DFT results

## Sr₈PdAu₂ (No. 12)
DFT (r2SCAN) results
Au-site Vzz: -11.6 ×10²¹ V/m²
EFG asymmetry parameter η at the Au site: 0.34

## PdAuZn₄ (No. 12)
DFT (r2SCAN) results
Au-site Vzz: 4.38 ×10²¹ V/m²
EFG asymmetry parameter η at the Au site: 0.84

## Sc₈O₂N (No. 164)
DFT (r2SCAN) results
O-site Vzz: 0.52 ×10²¹ V/m²
EFG asymmetry parameter η at the O site: 0.00
magnitude of CQ(O): 0.321 MHz
highest pure quadrupole resonance frequency of oxygen: 0.096 MHz

## Sr₂Pt₂Sn (No. 15)
DFT (r2SCAN) results
Pt-site Vzz: 31.1 ×10²¹ V/m²
EFG asymmetry parameter η at the Pt site: 0.48

## BaNiPtGe₂ (No. 119)
DFT (r2SCAN) results
Pt-site Vzz: 9.37 ×10²¹ V/m²
EFG asymmetry parameter η at the Pt site: 0.00

## Sc₄Mg₃Au (No. 123)
DFT (r2SCAN) results
Au-site Vzz: -14.3 ×10²¹ V/m²
EFG asymmetry parameter η at the Au site: 0.00
magnitude of CQ(Au): 189 MHz
highest pure quadrupole resonance frequency of gold: 94.4 MHz

## ZrCoAu (No. 63)
DFT (r2SCAN) results
Au-site Vzz: -23.2 ×10²¹ V/m²
EFG asymmetry parameter η at the Au site: 0.01
magnitude of CQ(Au): 307 MHz
highest pure quadrupole resonance frequency of gold: 153 MHz

## Gd₄IrCd (No. 216)
DFT (r2SCAN) results
Ir-site Vzz: 26.8 ×10²¹ V/m²
EFG asymmetry parameter η at the Ir site: 0.14
magnitude of CQ(Ir): 528 MHz
highest pure quadrupole resonance frequency of iridium: 265 MHz

## K₂HgTiS₄ (No. 82)
r2SCAN+rVV10 results
Hg-site Vzz: 28.9 ×10²¹ V/m²
EFG asymmetry parameter η at the Hg site: 0.00
magnitude of CQ(Hg): 270 MHz
highest pure quadrupole resonance frequency of mercury: 135 MHz

## ScRh₂Pt (No. 123)
DFT (r2SCAN) results
Pt-site Vzz: -11.8 ×10²¹ V/m²
EFG asymmetry parameter η at the Pt site: 0.00

## Cu₂AuGa (No. 59)
DFT (r2SCAN) results
Au-site Vzz: -10.6 ×10²¹ V/m²
EFG asymmetry parameter η at the Au site: 0.32

## UAuSn (No. 194)
DFT (r2SCAN) results
Au-site Vzz: 20.3 ×10²¹ V/m²
EFG asymmetry parameter η at the Au site: 0.06
magnitude of CQ(Au): 269 MHz
highest pure quadrupole resonance frequency of gold: 135 MHz

## AuInS₂ (No. 166)
DFT (r2SCAN) results
Au-site Vzz: -49.9 ×10²¹ V/m²
EFG asymmetry parameter η at the Au site: 0.00
magnitude of CQ(Au): 660 MHz
highest pure quadrupole resonance frequency of gold: 330 MHz

## Fr₃AuSi₄ (No. 59)
DFT (r2SCAN) results
Au-site Vzz: -49.6 ×10²¹ V/m²
EFG asymmetry parameter η at the Au site: 0.09
magnitude of CQ(Au): 656 MHz
highest pure quadrupole resonance frequency of gold: 328 MHz

## KCdAu₃(CN)₆ (No. 149)
DFT (r2SCAN) results
Au-site Vzz: -86.3 ×10²¹ V/m²
EFG asymmetry parameter η at the Au site: 0.06
magnitude of CQ(Au): 1141 MHz
highest pure quadrupole resonance frequency of gold: 571 MHz
C-site Vzz: -6.09 ×10²¹ V/m²

## Mg2Pd3Hg (Cmmm)
DFT (r2SCAN) results
Hg-site Vzz: 6.73 ×10²¹ V/m²
EFG asymmetry parameter η at the Hg site: 0.44